Computed values

amorphous Y₂Si₂O₇ network, reaction Si-O + HF → Si-F + H-O of one molecule with one Si-O bond, at one 1.57 Å bond of the attacked SiO4 unit, selected for low transition-state energy, the leaving O bound to 1 Si and 2 Y at 125° and 140° from the bond / PBE0-D3(BJ) on r2SCAN+rVV10 geometries (remark: barely checked against measurements; a learned potential made the glass; other bonds change too; probably about 0.2 eV too low, to judge by coupled cluster on molecules; the search is unsure in glasses with a metal; the highest of 2 saddles; the attacked bond doesn't fully break) / relative TS energy ΔETS (w.r.t. the gas-phase reactant and guest-free glass) 0.10 eV
HfZrO₄ in Pc, #7, carbon–gallium complex (C_O–Ga_Hf), polar orthorhombic phase, Hf and Zr in alternate (001) planes, charge +1, on the O site with 2 Hf at 2.12 to 2.24 Å and 2 Zr at 2.15 to 2.26 Å, atom: C with 2 O at 1.46 to 1.50 Å, 1 Ga at 1.93 Å and 2 Zr at 2.36 to 2.79 Å, part of the defect / r2SCAN / net Bader charge on C in the ground state 0.12 e
the reaction Co(acac)* + H* → Co* + Hacac* on Co/Si-terminated CoSi2(110), Hacac: acetylacetone (enol), acac: acetylacetonate / r2SCAN+rVV10//rev-vdW-DF2 (remark: the same calculation in rev-vdW-DF2 missed its lab check; the saddle is only one stage's, and another may be higher; DFT didn't follow the whole path) / Ea relative to separately adsorbed reactants 1.58 eV
reactant complex of the gas-phase abstraction Ni(dmap)2 + CH3 → Ni(CH3N(CH3)CH2C(CH3)O)(dmap) + CH4, doublet; dmap: 1-dimethylamino-2-propoxide / PBE0-D3(BJ)//ωB97X-D3(BJ) (remark: not checked against measurements) / enthalpy at 298 K with respect to the infinitely separated reactants -51.3 kJ/mol
initially bare Si(100), with buckled dimers (p(2×2)), after adsorbing 6.8 S per nm², removal of one surface atom as SiS(g), 1.18 nm² cell / rev-vdW-DF2//r2SCAN+rVV10 (remark: not checked against measurements; a rebuilt layer, which a real surface needn't reach; an upper bound) / removal energy at the easiest site found, with any ligands taken from the surface 3.80 eV
(001)-oriented polar orthorhombic HfO₂ (space group Pca2_1) between short-circuited titanium-terminated TiN(111) electrodes, 8 cation planes thick, rock-salt TiN strained to fit the film, abrupt single-domain model, polarization counted from cubic fluorite, with 1/2 O added and 1/2 H added for each outermost cation at its top interface, polarized toward the top interface / TASK on r2SCAN+rVV10 geometries (remark: not checked against measurements) / electric field across the film thickness (negative when opposing the polarisation) -0.2 MV/cm
CH₃CHO on the (111) surface of nickel / detailed balance with unit sticking on r2SCAN+rVV10//rev-vdW-DF2 (remark: the same calculation in rev-vdW-DF2 missed its lab check on binding energies) / log10(k_des/s⁻¹) at 200 °C 6.0 / log10(k_des/s⁻¹) at 300 °C 8.0 / log10(k_des/s⁻¹) at 400 °C 9.4
the reaction HCOOH* → COOH* + H* on Ru(10-15) precovered with 1.8 (Cp) per nm², 1.69 nm² cell / optB88-vdW//rev-vdW-DF2 (remark: the same calculation in rev-vdW-DF2 missed its lab check on clean surfaces' barriers; no saddle, as the path falls straight to the products) / peak energy of the proposed reaction pathway with respect to the adsorbed reactant 0.06 eV / energy at the proposed path's maximum minus that of the non-interacting adsorbed products 0.79 eV
gas-phase conversion of In(CH₃O)(CH₃)₂ to In(CH₃O)₂(CH₃) via protonolysis by CH₃OH with release of CH₄ / PW6B95-D3(BJ)//ωB97X-D3(BJ) (remark: the same calculation in ωB97M-V missed its lab check on activation energies) / enthalpy of activation at 298 K (singlet pathway, from separated reactants) 54.8 kJ/mol
O interstitial near the amorphous HfO₂/amorphous InGaZn₄O₇ interface, interface 2, 0.1 Å deep in a-InGaZn₄O₇, charge +2 bonded to 2 O, charge -2 bonded to 1 Ga + 1 Hf + 1 Zn / HSE06 (remark: one site in one model) / total spin moment in charge state +1 1 μB / shortest bond length of the O atom, to O, charge state +1 1.307 Å / net atomic charge on the O atom from IAO population analysis, charge state +1 -0.18 e / maximum Hirshfeld spin moment on a single atom (O), charge state +1 0.55 μB
aqueous cleavage of the Si-O bond of Si(OH)2-O in the ring Si(OH)2O(Si(OH)2O) (a cluster model of strained SiO2) by HF with H3O⁺, associative reaction path, 1 M etchant as a preformed complex, 3 added explicit waters / ωB97M-V/SMD//B3LYP-D4 (remark: this method missed its lab check) / ΔG of the adduct intermediate with respect to the separate reactants at 25 °C -10.2 kJ/mol
a shorted capacitor of polar (Pca21) Hf0.5Zr0.5O2 (001) between Mo(110) electrodes, 8 cation planes thick, ordered alloy, bcc Mo strained to fit the film, abrupt single-domain model, polarization counted from cubic fluorite, with Hf in place of all the outermost cations at its top interface, polarized toward the top interface / PBEsol on r2SCAN+rVV10 geometries (remark: the same calculation in HSE06 missed its lab check) / EC − EF at the interface that the polarisation points away from 1.32 eV / Φn (P pointing toward the interface) 1.29 eV / p-type Schottky barrier with polarisation pointing away from the interface 2.71 eV / p-type SBH (polarization into the interface) 2.75 eV
entrance complex for the Hf(CH₃O)₃(HCHO) + HBr abstraction channel of the gas-phase Br + Hf(CH₃O)₄ reaction, spin multiplicity 2 / r2SCAN-D4//ωB97X-D3(BJ) (remark: not checked against measurements) / enthalpy at 298 K with respect to the infinitely separated reactants -58.2 kJ/mol
gaseous POCl, name: chlorooxophosphorus / binary-encounter-Bethe (BEB) theory on G0W0 levels//ωB97X-D3(BJ) (remark: not checked against measurements) / electron energy at the ionization cross section maximum 76 eV
monoclinic HfO₂, indium–tantalum complex (In_Hf–Ta_Hf), charge +1, spin 1/2, about C1 symmetry, nucleus: Ta with 7 O at 1.93 to 2.25 Å, part of the defect, 3.71 Å from the atom with the most spin / DD-PBE0 on HSE06 geometries / net spin within the atom's Voronoi cell -0.001 electrons
rocksalt MgO, nitrogen–titanium complex (N_O–Ti_Mg), lowest-energy configuration for each charge state / HSE06 (remark: not checked against measurements) / change in charged-state formation energy at EF = VBM, q = +1, hydrostatic ΔV/V = -1.5% 41 meV / change in charged-state formation energy at EF = VBM, q = +1, hydrostatic ΔV/V = +1.5% -38 meV / formation energy relative to the unstrained crystal at -2% biaxial strain in the (001) plane, most stable orientation, defect charge +1, Fermi energy at the valence band edge 129 meV / formation energy relative to the unstrained crystal at +2% biaxial strain in the (001) plane, most stable orientation, defect charge +1, Fermi energy at the valence band edge -39 meV / formation enthalpy change of the defect in charge state +1 with uniaxial loading along [110] to -1% strain, preferred orientation, Fermi energy at the valence-band edge 50 meV / formation enthalpy change of the defect in charge state +1 with uniaxial loading along [110] to +1% strain, preferred orientation, Fermi energy at the valence-band edge 29 meV